We ran r2SCAN+rVV10 on the (100) surface of Ag (Fm-3m) and found that its vacuum work function is 4.32 eV. Experiment gives it a work function of 4.6 eV ((100) face).

We ran r²SCAN on the (11-22) RuSb3Zr5 surface (P63/mcm) and found that its vacuum work function is 3.78 eV.

We ran r²SCAN on the (103) CaCo4Ge4La surface (P4/mmm) and found that its vacuum work function is 3.91 eV.

We ran r²SCAN on the (150) Ga4NiY surface (Cmcm) (nonmagnetic calculation) and found that its vacuum work function is 4.16 eV.

We ran r²SCAN on the (21-1) surface of Ag3AuCd (P21/m) and found that its vacuum work function is 4.39 eV.

When the (112) CuIrY surface (Pnma) is calculated with r2SCAN+rVV10, the vacuum work function is 3.88 eV.

We ran r²SCAN on the (112) LaMg6Zn2 surface (P4/mmm) and found that its vacuum work function is 3.72 eV.

We ran r2SCAN+rVV10 on the (111) surface of CoPt3 (Pm-3m) and found that its vacuum work function is 5.38 eV.

When the (001) Ni2O6Sr3 surface (I4/mmm) is calculated with r²SCAN, the vacuum work function is 3.90 eV.

When the (10-12) CGe3Y5 surface (P63/mcm) is calculated with r2SCAN+rVV10, the vacuum work function is 3.41 eV.

We ran r²SCAN on the (213) Ga3Ti4V surface (I4/mmm) and found that its vacuum work function is 3.88 eV.

When the (110) GaN4Ti8 surface (I4/m) is calculated with r²SCAN, the vacuum work function is 3.68 eV.